{"formula": "perovskite (CaTiO3)_8 cell with Ti occupying 1 of the Ca positions and 1 more left vacant", "case": "lowest arrangement found, stress-free, space group Pmm2", "xc": "DD-PBE0 on r2SCAN+rVV10 geometries", "remark": "not checked against measurements", "computed band gap [eV]": 3.81}